With r2SCAN, we obtain for tetragonal La2TaRh3Ge4 (P-4m2) an interband ε2 (3 eV) of 11 and an interband ε2 (5 eV) of 9.0. Calculations on SrMg2BiSb (P3m1) with r2SCAN+rVV10 yield a calculated band gap of 1.22 eV. Calculations on trigonal LaCr(PO4)2 (P-3) with r2SCAN+U yield an elastic constant (C15) of -2.8 GPa. With r2SCAN, we obtain for orthorhombic IrCuAl2 (Cmme) a bulk modulus of 192 GPa.